h-BN, magnesium-nitrogen pair ($\mathrm{Mg_{B}}$–$\mathrm{N_{B}}$), at the measured lattice, charge +2, spin 1/2, about C1 symmetry, nucleus: B with 3 N at 1.43 to 1.46 Å, 1.43 Å from the atom with the most spin
functional: r2SCAN on HSE06 geometries
remark: in a test radical the isotropic part was over 25% off the all-electron value
a$_{iso}$(¹¹B): -17.3 MHz
dipolar hyperfine coupling T of ¹¹B (A∥ = a$_{iso}$ + 2T): 5.00 MHz

Si (001) (2×1 phase, H-capped elsewhere), band of the antisymmetric Si-H stretch of SiH3 bonded to Ge (2 modes per cell) at the reacting site after the step Si2H6(g) → SiH3* + SiH3* (at the two atoms of one dimer (bare Si and bare Ge)), 2.4 nm² supercell
functional: r2SCAN+rVV10
remark: not checked against measurements; the product may have lower forms
IR band intensity per simulation cell (electric field along the surface normal): 9.5 km/mol

amorphous ternary oxide containing gallium and zinc in a mole ratio of 2 to 1, O atom (bonded to 3 Ga; 2.81 Å from the defect) at an O vacancy (charge 0; the missing O was bonded to 2 Ga and 1 Zn; nearest metals Zn at 1.6 Å, Ga at 1.7 Å, Ga at 2.4 Å, Ga at 3.1 Å and Ga at 3.2 Å)
functional: r2SCAN
remark: such values missed their lab check; a learned potential made the glass
¹⁷O C_Q: 5.72 MHz
asymmetry parameter η of the electric field gradient tensor: 0.76

hexagonal tungsten carbide (WC) in P$\bar{6}$m2, No. 187, interstitial tantalum diffusion
functional: r2SCAN
remark: not checked against measurements
ΔE (true interstitial − most stable form, on a host atom's site): 1.00 eV